Computed values

- Sn2Au2ZrNa (#122): r2SCAN average volume per atom 23.2 Å³ per atom
- Ti3FeCu3NdO12 (#148): r2SCAN+U (remark: 4f moments left out) magnetic moment per atom 0.10 Bohr magnetons per atom
- HgLu2F6 (#225): r2SCAN magnetic moment per atom 0.00 Bohr magnetons per atom
- LiMn2P (F-43m): r2SCAN density 5.35 g/cm3, energy above the lowest-energy combination of other phases 322 meV atom⁻¹, crystal binding energy relative to isolated atoms 3.11 eV/atom, electronic density of states at the Fermi level N(EF) 0.33 per eV per atom
- BeMgCl4 (#82): PBE formation energy from the elements -1.65 eV/atom
- Na5B2F11 (#143): r2SCAN average volume per atom 13.4 Å³ per atom
- FePd7 (P63/mmc): r2SCAN average volume per atom 14.7 Å³ per atom
- BeMgCaN2 (#129): a fit to the RPA's screening (on r2SCAN's bands) reciprocal screening length 1.26 Å⁻¹
- Al2LuB6 (#51): PBE K0 183 GPa
- Re2Mn3O12 (#148): r2SCAN formation energy from the elements -1.83 eV/atom
- Ga8CeRb (#141): r2SCAN average volume per atom 21.0 Å³ per atom
- SnAuNp (#216): r2SCAN+rVV10 average volume per atom 26.1 Å³ per atom
- LiNbF6 (R-3): r2SCAN computed band-gap energy 6.14 eV
- ordered ZrBr1.5Cl0.5 (#6), gap: HSE06, wavelength: 589, thickness: 500: r2SCAN+rVV10 computed EP at the smallest direct gap 0.01 eV
- BaAg2SnSe4 (I222): DD-RSH-CAM with spin-orbit coupling computed band-gap energy 1.41 eV; vs measured: band gap = 1.42 eV (orthorhombic)
- HgInC2O6 (#148): r2SCAN average volume per atom 13.1 Å³ per atom
- Ni3MnSb2 (#166): r2SCAN+rVV10 maximum on-site magnetic moment 3.93 μB, spontaneous magnetization 0.49 T, Fermi-level spin polarization magnitude 19 %, min(E_non-FM) − EFM 7 meV per magnetic atom
- KCaP3O9 (P-6c2): r2SCAN computed band-gap energy 5.86 eV
- BiNi2BP2O10 (P21/m): r2SCAN+U density 5.39 g/cm3, energy above the lowest-energy combination of other phases -7 meV atom⁻¹; vs measured: BiNi2BP2O10 (phase not stated): density = 5.37 g/cm³ (single crystal, calculated from X-ray cell)
- CrBa2Cl6 (#2): r2SCAN+rVV10 density 3.63 g/cm3, energy above the lowest-energy combination of other phases 65 meV atom⁻¹, crystal binding energy relative to isolated atoms 4.22 eV/atom
- Hg3Te2I2 (#59), NSP calculation: r2SCAN+rVV10 density 7.32 g/cm3, crystal binding energy relative to isolated atoms 1.72 eV/atom; vs measured: Hg3Te2I2 (monoclinic, C2/c): density = 7.508 g/cm³ (calculated from X-ray cell)
- NaCs3Te (#62), NSP calculation: PBE computed min. direct gap 0.44 eV
- TlBa2BiO6 (R-3): r2SCAN average volume per atom 15.9 Å³ per atom
- CdBaOS (#186): r2SCAN density 5.17 g/cm3, energy above the lowest-energy combination of other phases -45 meV atom⁻¹, crystal binding energy relative to isolated atoms 4.12 eV/atom